{"formula": "ScNbPt2Sn2", "sg": "Pmn21", "case": "electrons", "xc": "HSE06 with spin–orbit coupling", "thermoelectric power (TEP) at 600 K with doping of 1e+18 per cubic centimetre [μV K⁻¹]": -644, "thermoelectric power (TEP) at 600 K with doping of 1e+19 per cubic centimetre [μV K⁻¹]": -447, "thermoelectric power (TEP) at 600 K with doping of 1e+20 per cubic centimetre [μV K⁻¹]": -257, "thermoelectric power (TEP) at 600 K with doping of 1e+21 per cubic centimetre [μV K⁻¹]": -113}